DFT results

1. AsRbSe2 (space group C2/c): r2SCAN+rVV10 mean Bader charge (Rb) 0.82 e, mean Bader charge (As) 0.47 e, mean Bader charge (Se) -0.64 e
2. magnesium tungstate (space group C2/c): r²SCAN mean Bader charge (Mg) 1.79 e, mean Bader charge (W) 3.11 e, mean Bader charge (O) -1.22 e
3. Cl14HfK (space group P1): r2SCAN+rVV10 mean Bader charge (K) 0.88 e, mean Bader charge (Hf) 2.45 e, mean Bader charge (Cl) -0.24 e
4. Au4Mg5Sn (space group P4/mmm): r²SCAN mean Bader charge (Mg) 1.60 e, mean Bader charge (Au) -1.72 e, mean Bader charge (Sn) -1.13 e
5. cesium hexabromoniobate(V) (space group C2/c): r2SCAN+rVV10 mean Bader charge (Cs) 0.86 e, mean Bader charge (Nb) 2.18 e, mean Bader charge (Br) -0.51 e
6. SeSiY2 (space group I4_1/amd): r²SCAN mean Bader charge (Y) 1.75 e, mean Bader charge (Si) -2.02 e, mean Bader charge (Se) -1.49 e
7. Ruddlesden–Popper Fe2O7SrTb2: r2SCAN+U mean Bader charge (Sr) 1.62 e, mean Bader charge (Tb) 2.17 e, mean Bader charge (Fe) 1.87 e, mean Bader charge (O) -1.39 e
8. CaPd3Sb2 (space group C2/m): r²SCAN mean Bader charge (Ca) 1.42 e, mean Bader charge (Pd) -0.50 e, mean Bader charge (Sb) 0.03 e
9. MnH10As4O16 (space group P-1): r2SCAN+U+rVV10 mean Bader charge (Mn) 1.62 e, mean Bader charge (H) 0.66 e, mean Bader charge (As) 2.85 e, mean Bader charge (O) -1.23 e
10. La4SbP2O (space group Cmcm): r2SCAN+rVV10 mean Bader charge (La) 1.69 e, mean Bader charge (Sb) -1.74 e, mean Bader charge (P) -1.82 e, mean Bader charge (O) -1.38 e
11. B21H18K (space group C2): r²SCAN mean Bader charge (K) 0.90 e, mean Bader charge (B) 0.48 e, mean Bader charge (H) -0.61 e
12. MoNi3Pt12 (space group P4/mmm): r²SCAN mean Bader charge (Mo) 1.30 e, mean Bader charge (Ni) 0.54 e, mean Bader charge (Pt) -0.24 e
13. allabogdanite (Fe2P) (space group Pnma): r²SCAN mean Bader charge (Fe) 0.40 e, mean Bader charge (P) -0.81 e
14. Al2GaPtSr (space group I4mm): r²SCAN mean Bader charge (Sr) 1.37 e, mean Bader charge (Pt) -2.92 e, mean Bader charge (Ga) -1.34 e, mean Bader charge (Al) 1.44 e
15. Br4CeRa (space group C2/c): r2SCAN+U mean Bader charge (Ra) 1.62 e, mean Bader charge (Ce) 1.48 e, mean Bader charge (Br) -0.78 e
16. Ag2CaMg4 (space group P4_2/mnm): r²SCAN mean Bader charge (Ca) 1.40 e, mean Bader charge (Mg) 1.18 e, mean Bader charge (Ag) -3.06 e
17. Br6K2RbTl3 (space group C2/m): r2SCAN+rVV10 mean Bader charge (Rb) 0.83 e, mean Bader charge (K) 0.84 e, mean Bader charge (Tl) 0.67 e, mean Bader charge (Br) -0.75 e
18. Ba3Mo2O9Y (space group Cm): r2SCAN+U mean Bader charge (Ba) 1.58 e, mean Bader charge (Y) 2.18 e, mean Bader charge (Mo) 2.48 e, mean Bader charge (O) -1.32 e
19. AcCl6NaPb (space group P4_2nm): r2SCAN+rVV10 mean Bader charge (Na) 0.89 e, mean Bader charge (Pb) 1.36 e, mean Bader charge (Ac) 2.28 e, mean Bader charge (Cl) -0.75 e
20. FLaPo (space group P6_3/mmc): r²SCAN mean Bader charge (La) 1.94 e, mean Bader charge (Po) -1.09 e, mean Bader charge (F) -0.85 e
21. O3SnZr (space group R-3): r2SCAN+rVV10 mean Bader charge (Zr) 2.64 e, mean Bader charge (Sn) 1.40 e, mean Bader charge (O) -1.35 e
22. AgAlBr3Cl (space group P1): r2SCAN+rVV10 mean Bader charge (Ag) 0.52 e, mean Bader charge (Al) 2.38 e, mean Bader charge (Br) -0.71 e, mean Bader charge (Cl) -0.78 e
23. Co14NiPd (space group Amm2): r²SCAN mean Bader charge (Co) 0.05 e, mean Bader charge (Ni) -0.11 e, mean Bader charge (Pd) -0.55 e
24. Co4O8Te (space group P-1): r2SCAN+U mean Bader charge (Co) 1.48 e, mean Bader charge (Te) 3.32 e, mean Bader charge (O) -1.15 e
25. AgLa5Ni2 (space group I4/mcm): r²SCAN mean Bader charge (La) 0.91 e, mean Bader charge (Ni) -1.47 e, mean Bader charge (Ag) -1.62 e
26. BaBrSTl (space group R3m): r2SCAN+rVV10 mean Bader charge (Tl) 0.58 e, mean Bader charge (Ba) 1.48 e, mean Bader charge (S) -1.27 e, mean Bader charge (Br) -0.79 e
27. La3Ni8Zn3 (space group Immm): r²SCAN mean Bader charge (La) 1.37 e, mean Bader charge (Ni) -0.50 e, mean Bader charge (Zn) -0.05 e
28. AlSc3Zr2 (space group Cmmm): r²SCAN mean Bader charge (Sc) 1.00 e, mean Bader charge (Zr) -0.57 e, mean Bader charge (Al) -1.86 e
29. LiNp5S8 (space group P1): r²SCAN mean Bader charge (Li) 0.92 e, mean Bader charge (Np) 1.85 e, mean Bader charge (S) -1.27 e
30. CaCrF6 (space group R-3): r2SCAN+U mean Bader charge (Ca) 1.73 e, mean Bader charge (Cr) 2.36 e, mean Bader charge (F) -0.68 e
31. As6Hf2ScSr3 (space group C2/m): r2SCAN+rVV10 mean Bader charge (Sr) 1.39 e, mean Bader charge (Sc) 1.69 e, mean Bader charge (Hf) 1.88 e, mean Bader charge (As) -1.60 e
32. LiNaO3Pb (space group C2/m): r²SCAN mean Bader charge (Na) 0.87 e, mean Bader charge (Li) 0.91 e, mean Bader charge (Pb) 2.04 e, mean Bader charge (O) -1.27 e